First-principles data

[HSE06 hybrid DFT] β-Mo2HfO8 in No. 15, +3% uniaxial strain along [100]: lowest ω_opt(Γ) (< 0 if imaginary) = 62.80 cm-1
[r2SCAN meta-GGA] KNa2LaI6 in R3: lowest ω_opt(Γ) (< 0 if imaginary) = 31.20 cm-1, mean clamped-ion dielectric constant = 3.229, long-wavelength index of refraction (isotropic average) = 1.797, birefringence Δn (n_e − n_o) = 0.000